Simulation summary

When the reaction Ru(C6H6)(tmm)* → Ru(CH2C(CH)CH2)(C6H6)* + H* on Ru(0001) (tmm: trimethylenemethane) is calculated with harmonic transition-state theory on rev-vdW-DF2 (remark: this method missed its lab check on barriers), the log10 of the forward rate constant in s⁻¹ at 200 °C is 7.4, the log10 of the forward rate constant in s⁻¹ at 300 °C is 8.3, the log10 of the forward rate constant in s⁻¹ at 400 °C is 8.9, the log10 of the backward rate constant in site⁻¹ s⁻¹ at 300 °C and unit coverages is -14.6 and the base-10 logarithm of the reactive sticking coefficient at 300 °C is 0.0.

We ran harmonic transition-state theory on r2SCAN+rVV10//rev-vdW-DF2 on the surface reaction MoO((CH3)3CN)(ads) → MoO(ads) + (CH3)3CN(ads) on Mo(321) (remark: the same calculation in rev-vdW-DF2 missed its lab check on barriers) and found that its log10 of the forward rate constant in s⁻¹ at 200 °C is 4.1, its log10 of the forward rate constant in s⁻¹ at 300 °C is 5.7, its log10 of the forward rate constant in s⁻¹ at 400 °C is 6.8 and its log10 of the backward rate constant in site⁻¹ s⁻¹ at 300 °C and unit coverages is 5.7.